With GGA-PBEsol, we obtain for a slab cut parallel to the (001) plane of Br2 Pb3 S2 (with a thickness of about 8 Å, orientation given in the ordered crystal's own axes) a lattice constant a of 4.172 Å, a lattice constant b of 13.81 Å, a mean distance to the nearest neighbour of 2.809 Å and a height between the outermost atoms of 5.475 Å. With r2SCAN meta-GGA, we obtain for Ag6 Mg1 Pd2 (space group #12) a lattice constant a of 12.37 Å, a lattice constant b of 4.004 Å, a lattice constant c of 6.394 Å, a density of 9.793 g/cm³, a mean distance to the nearest neighbour of 2.816 Å and a β of the conventional cell of 108.8 °. With r2SCAN meta-GGA, we obtain for B3 Nb1 Sc1 (space group #63) a lattice constant a of 3.425 Å, a lattice constant b of 19.66 Å and a lattice constant c of 3.125 Å. Calculations on Al3 Co2 Hf3 Rh1 (space group #157) with r2SCAN meta-GGA yield a lattice constant a of 6.895 Å and a lattice constant c of 3.446 Å. With r2SCAN meta-GGA, we obtain for Si substituting for Ga (next to 7 Ga, 6 Ni and 1 Sc) in ScNi5Ga7 (space group Imm2) (14.3% Si) a lattice constant a of 4.988 Å, a lattice constant b of 8.430 Å, a lattice constant c of 8.201 Å, a mean distance from the doped site to its 14 nearest neighbours of 2.802 Å and a change in volume per atom of -1.303 %. Calculations on Ag6InGa8 (space group R-3) with r2SCAN meta-GGA yield a lattice constant a of 7.701 Å and a lattice constant c of 16.05 Å. Calculations on a substitutional Pd impurity (PdNi) in hcp Ni (1 out of 36) with r2SCAN meta-GGA yield a lattice constant a of 2.453 Å, a lattice constant c of 4.097 Å, a mean distance from the doped site to its 12 nearest neighbours of 2.521 Å and a change in volume per atom of 1.436 %. Calculations on Ir1 Sb1 Te1 (space group #198) with r2SCAN meta-GGA yield a lattice constant a of 6.447 Å. In the lab, it shows a = 6.397 Å (pyrite type, 298 K, ordered). Calculations on Hf substituting for Fe in FeGe2 (space group I4/mcm) (1 in 8) with GGA-PBEsol yield a lattice constant a of 5.893 Å, a lattice constant c of 5.005 Å, a mean distance from the doped site to its 10 nearest neighbours of 2.675 Å and a change in volume per atom of 5.684 %. Calculations on As2 Cs1 Na1 Pt1 (space group #15) with r2SCAN meta-GGA yield a lattice constant a of 6.903 Å, a lattice constant b of 12.78 Å and a lattice constant c of 6.252 Å. Calculations on Ru incorporated on the Zn sublattice (RuZn) (site 3 of 5) in S1 Zn1 (space group #8) (1 out of 15) with GGA-PBEsol yield a lattice constant a of 6.518 Å, a lattice constant b of 3.782 Å, a lattice constant c of 15.70 Å, a mean distance from the doped site to its 4 nearest neighbours of 2.293 Å and a change in volume per atom of -0.128 %. Calculations on Lu1 N2 O1 Ta1 (space group #26) with r2SCAN meta-GGA yield a lattice constant a of 7.781 Å, a lattice constant b of 5.415 Å and a lattice constant c of 5.674 Å.